With PBEsol, we obtain for monoclinic SnPbGe3Si3 [Pm] (+0.8% biaxial strain in the (001) plane) a unit cell dimension a of 7.226 Å, a lattice parameter b of 4.168 Å, a cell parameter along the c axis of 7.148 Å, a density of 5.168 g/cm³, a mean nearest-neighbour (NN) spacing of 2.492 Å and a shortest Ge nearest-neighbour distance of 2.433 Å.

Calculations on orthorhombic Sr2AuSb [Amm2] with PBEsol yield a compression modulus of 42 GPa.

Calculations on triclinic ScBi2SbS6 [P1] (+1.2% uniaxial strain along [001]) with r2SCAN yield an ε(0) of 29.8.

With PBEsol, we obtain for Hf2ZrN2 [R3m] an intrinsic resistivity at 300 K of 98.6 μΩ·cm.

Calculations on rhombohedral SbGa3P3As [R3m] with HISS yield a V/N of 22.9 Å³ per atom.

With PBEsol+DMFT, we obtain for VMoSe3Te [P3m1] a largest long-lived d-shell local moment in the paramagnetic state of 0.656 Bohr magnetons, a largest instantaneous d-shell magnetic moment of 1.898 Bohr magnetons and a ratio of the quasiparticle effective mass to the band mass of 1.599.

With mBEEF, we obtain for rhombohedral Cd2Mg2ZnSe5 [R3m] a theoretical band gap Eg of 1.78 eV.

With SevenNet-l3i5 (machine-learned potential), we obtain for BaCaAuAs [F-43m] a V/N of 28.6 Å³ per atom.

Calculations on B3 beryllium telluride (+0.75% uniaxial strain along [001]) with r2SCAN yield a density of 4.981 g/cm³, a mean nearest-neighbour (NN) spacing of 2.455 Å, a shortest Be nearest-neighbour distance of 2.455 Å, a longest Be bond length in the first coordination shell of 2.455 Å and an average lateral strain of -0.204 %. Measurements on unstrained BeTe (F-43m) find a density of 5.09 g/cm³.

Calculations on trigonal CdZn5S4Se2 [P3m1] (+2.25% shear strain between [0001] and [11-20]) with HSE06 yield a theoretical band gap Eg of 2.45 eV.

Calculations on 15R-zinc monosulfide (+3.6% uniaxial strain along [11-20]) with HSE06 yield a theoretical band gap Eg of 3.30 eV. In the lab, unstrained ZnS (cubic, F-43m) shows a band gap of 3.68 eV (298 K).

Calculations on Ti2WC2Si [P-6m2] with PET-MAD-S 1.6 (machine-learned potential) (remark: without LO-TO splitting) yield a highest-frequency Γ mode without LO–TO splitting of 649 1/cm.